{"compound": "amorphous 1:3:2 indium-gallium-zinc oxide", "system": "O atom (bonded to 2 Ga and 2 Zn; to 2 Ga and 1 Zn without the defect; 3.92 Å from the defect) at an O vacancy holding two H (charge +2; as one H on metal and a hydroxyl; the missing O was bonded to 2 Ga and 2 Zn; nearest metals Zn at 1.5 Å, Ga at 1.9 Å, Zn at 2.2 Å, Ga at 2.3 Å and Ga at 3.3 Å)", "method": "LAK on r2SCAN geometries", "remark": "such values missed their lab check; a learned potential made the glass", "electric quadrupole coupling constant C_Q of the O-17 nucleus [MHz]": 2.40}
{"compound": "amorphous In-Zn-O with In:Zn = 1:3", "system": "O atom (bonded to 2 In and 2 Zn; 2.80 Å from the defect) at an O vacancy with one H 3.5 Å away (charge -1; as H on metal; the missing O was bonded to 1 In and 3 Zn; the metals nearest to the vacant site are Zn at 1.5 Å, Zn at 2.0 Å, Zn at 2.1 Å, In at 2.1 Å and In at 3.5 Å)", "method": "r2SCAN", "remark": "such values missed their lab check; a learned potential made the glass; it may ionize in a larger cell; metals trap two of the electrons, and in HSE06 such forms are almost never as stable as charge +1", "electric quadrupole coupling constant C_Q of the O-17 nucleus [MHz]": 4.08, "quadrupolar asymmetry": 0.48}
{"compound": "corundum (Al2O3)", "system": "O_i-Hf_Al complex, charge +2, spin 1/2, about C1 symmetry, nucleus: O with 3 Al at 1.86 to 2.01 Å and 1 Hf at 1.99 Å, 2.37 Å from the atom with the most spin", "method": "PBEsol on HSE06 geometries", "¹⁷O Fermi contact term [MHz]": -1.91, "A_dip(¹⁷O) (A∥ = A_iso + 2A_dip) [MHz]": -6.01, "¹⁷O quadrupolar coupling constant CQ [MHz]": 2.29, "Voronoi atomic spin population ρ [electrons]": 0.034}
{"compound": "scandium substituting for a single silicon atom 0.6 Å beneath the nickel-terminated (100) surface of delta-Ni2Si", "system": "unit cell with b < a < c", "method": "RPBE on rescaled rev-vdW-DF2 geometries", "remark": "the same calculation in rev-vdW-DF2 missed its lab check on pure metals", "energy of segregation from the corresponding site 3.5 Å deep to this site (negative if favorable) [eV]": -0.17}
{"compound": "MgO", "space_group": "Fm-3m", "system": "Pt_Mg defect, charge +1, spin 1/2, about D4h symmetry, nucleus: O with 5 Mg at 2.02 to 2.11 Å and 1 Pt at 2.26 Å, 2.26 Å from the atom with the most spin, mean of 2 alike", "method": "HSE06", "spin-up minus spin-down p occupation in the atom's PAW sphere [electrons]": 0.135}
{"compound": "atomic Cl adsorbed on Co/Si-terminated CoSi(100) precovered with 0.6 iPr-dad per nm²", "system": "1.56 nm² cell, iPr-dad: 1,4-diisopropyl-1,4-diazabutadiene", "method": "rev-vdW-DF2", "remark": "this method missed its lab check on clean surfaces; the clean surface's cell may differ in width", "change in E_ads with respect to the pristine surface (positive = less strongly bound) [eV]": -0.16}
{"compound": "dissociation of adsorbed Ti(CH3)Cl3 into Ti(CH2)Cl3* and H* on Si-terminated TiSi2(111) (C54 structure) bearing 17.6 H atoms per nm²", "system": "A = 1.36 nm²", "method": "optB88-vdW//rev-vdW-DF2", "remark": "the same calculation in rev-vdW-DF2 missed its lab check on clean surfaces' barriers; the layer has a lower arrangement that the search missed; the surface itself rearranges; the layer rearranges into a higher form than its reference, and a lower one may exist; the search may have missed a lower arrangement of the layer; may include a further rebuilding of the surface", "Ea,app (from the gas-phase reactant) [eV]": 0.93}
{"compound": "acid hydrolysis of the Mo–O bond in the MoO3 cluster model MoO2(OH)-OMoO2OH by aqueous H3O⁺", "system": "no extra explicit H2O, [etchant] = 1 M, hydrolytic pathway", "method": "LC-ωPBE-D3(BJ)/SMD//B3LYP-D4", "remark": "this method missed its lab check; rough, as its top isn't a saddle; the metal has fewer neighbors than in many solids, so may react far more easily than its film; the metal may hold too few waters; with so few waters the barrier may be far off; ωB97M-V's barriers on metals are below measured ones; forms with a further bridge, which can be much lower, were left out", "Gibbs free energy of activation ΔG‡ at 25 °C for the greatest climb from the reactants or any previously reached minimum [kJ/mol]": 43.0, "log10 k (Eyring, per bond, k in s⁻¹, 25 °C, 1 M etchant)": 5.3}